Compound & Symmetry & Method & Result \\
\hline
rhombohedral Ta$_2$TiNb$_3$ & No. 166 & DFT (PBEsol) & C33 232.1 GPa; C44 51.35 GPa; VRH Poisson's ratio 0.362; aggregate compressional wave velocity V$_P$ 4.864 km s⁻¹; polycrystalline transverse sound velocity 2.260 km s⁻¹; Debye temperature (elastic) 290.9 K \\
In5AlN3P3 & P3m1 & hybrid DFT (HSE06) & C33 191.2 GPa; C44 34.61 GPa; VRH Poisson's ratio 0.311; H$_V$ (empirical estimate) 6.298 GPa; aggregate compressional wave velocity V$_P$ 5.375 km s⁻¹; polycrystalline transverse sound velocity 2.812 km s⁻¹ \\
rhombohedral AuRhO$_2$ & No. 166 & DFT (r2SCAN) & C33 394.7 GPa; C44 30.09 GPa; VRH Poisson's ratio 0.377; aggregate compressional wave velocity V$_P$ 4.870 km s⁻¹; polycrystalline transverse sound velocity 2.167 km s⁻¹; Debye temperature (elastic) 311.7 K \\
trigonal ordered AlAs$_{0.25}$Sb$_{0.75}$ & No. 156 & DFT (PBEsol) & C33 117.5 GPa; C44 23.64 GPa; VRH Poisson's ratio 0.279; H$_V$ (empirical estimate) 4.443 GPa; aggregate compressional wave velocity V$_P$ 4.833 km s⁻¹; polycrystalline transverse sound velocity 2.675 km s⁻¹ \\
tetragonal Zr$_3$Ni$_2$Ga & No. 123 & DFT (PBEsol) & C33 186.7 GPa; C44 44.45 GPa; unscreened plasma energy averaged over polarisation directions 3.830 eV; intraband plasma frequency ω$_p$ (E ∥ ab) 4.112 eV; c-axis unscreened plasma energy 3.191 eV; ρ$_{0λ}$ averaged over transport directions 12.65 10⁻¹⁶ Ω m² \\
rhombohedral Mg$_2$Sc$_2$Ag$_3$ & No. 166 & DFT (PBEsol) & C33 100.3 GPa; C44 21.29 GPa; VRH Poisson's ratio 0.329; aggregate compressional wave velocity V$_P$ 4.264 km s⁻¹; polycrystalline transverse sound velocity 2.151 km s⁻¹; Debye temperature (elastic) 264.3 K \\
Na2TlBiBr6 & R3 & DFT (PBEsol) & C33 21.30 GPa; C44 6.79 GPa; highest Gamma-point phonon wavenumber of the calculated cell 158.9 cm⁻¹; VRH Poisson's ratio 0.360; aggregate compressional wave velocity V$_P$ 2.208 km s⁻¹; polycrystalline transverse sound velocity 1.033 km s⁻¹ \\
rhombohedral AgRhTe$_2$ & No. 166 & DFT (r2SCAN) & C33 178.1 GPa; C44 4.07 GPa; VRH Poisson's ratio 0.394 \\